DFT-r2SCAN gives Lu2O5Ti [C2/c] a K/G of 2.48, a longitudinal wave velocity of 5.63 km/s, a shear sound velocity of 2.88 km/s, a Debye velocity of 3.23 km/s, a Debye temperature (Θ_D) of 414 K and a κ_L,min of 1.2 W/(m K).

DFT-r2SCAN gives TiRhSn [P63/mmc] an enthalpy of formation of -0.63 eV per atom.

DFT-r2SCAN predicts that InGa4Sn [P6/mmm] has an average partial charge on indium by Bader partitioning of 0.32 e, an average partial charge on gallium by Bader partitioning of -0.13 e and an average partial charge on tin by Bader partitioning of 0.20 e.

r²SCAN+rVV10 predicts that Ba6IrO2 [C2/m] has a C44 of 7.3 GPa, a C55 of 9.9 GPa, a C66 of 3.3 GPa, a C15 of 3.9 GPa, a C25 of 2.0 GPa and a C35 of 11.7 GPa.

DFT-r2SCAN gives FeMg5Rh6 [Immm] a d ln M/d ln V of 0.74 and a bulk modulus B of 138 GPa.

r²SCAN+rVV10 gives C13H17ClN2O [P-1] a conduction-band effective mass at 24° from [11−1] of 2.9 mₑ, a conduction-band effective mass at 6° from [011] of 3.9 mₑ and an electron m* at 18° relative to the a axis of 15 mₑ.

r²SCAN+rVV10 gives TiSiTe [P4/nmm] a perceptual lightness L* of 72, an a* (CIELAB colour) of 2, a b* coordinate in CIELAB colour space of 1 and a CIE 1976 a,b chroma of 3.

DFT-r2SCAN gives SbSi2Y5 [I4/mcm] a ⟨V_Bader⟩(Y) of 19.1 Å3, a ⟨V_Bader⟩(Si) of 32.2 Å3 and a ⟨V_Bader⟩(Sb) of 43.8 Å3.

DFT-r2SCAN predicts that NiSnZr2 [P21/m] has an EFG tensor eigenvalue V_zz for Ni of -1.50 ×10²¹ V/m², an EFG asymmetry (Ni) of 0.09, a magnitude of the Ni quadrupole coupling constant of 5.87 MHz, a highest Ni NQR frequency of 2.94 MHz, an EFG tensor eigenvalue V_zz for Sn of 7.89 ×10²¹ V/m² and an EFG asymmetry (Sn) of 0.50.

r²SCAN+rVV10 gives Ba3Br4EuF4 [P4mm] a formation energy relative to the convex hull of 12 meV atom⁻¹, a cohesive energy (E_coh) of 4.97 eV per atom and a volumetric mass density of 5.54 g/cc.

DFT-HSE06 predicts that Br6CuMnNa2 [P1] has a calculated energy band gap of 1.74 eV.

DFT-r2SCAN gives Ca5Sn3 [P63/mcm] an interband imaginary permittivity ε″ at 3 eV of 8.3 and an interband imaginary permittivity ε″ at 5 eV of 6.2.

DFT-HSE06 gives BaAgScSeS2 [Cmcm] a calculated E_g (direct) of 2.09 eV and a calculated band gap including spin-orbit coupling of 1.92 eV.

DFT-r2SCAN predicts that CaO3Se [P21/c] has an effective mass of electrons of 1.50 mₑ.

r²SCAN+U predicts that CoF6K3 [C2/m] has a first-order pressure coefficient of the electronic gap of 3.1 meV/GPa, a calculated V(dE_g/dV) of -0.13 eV, a calculated logarithmic volume derivative of the minimum direct bandgap of -0.10 eV, a d ln M/d ln V of 0.01 and a bulk modulus B of 40.9 GPa.

DFT-r2SCAN predicts that Pd4SnSe8 [F-43m] has a V/N of 24.0 Å^3/atom.